DFT results

Ba2ScSnO6 [P4/mmm, #123], ordered P4/mmm structure with 33% unlike-atom pairs by PET-OMat-S (machine-learned potential) -> total energy with respect to the Fm-3m-ordered phase 18.38 meV atom⁻¹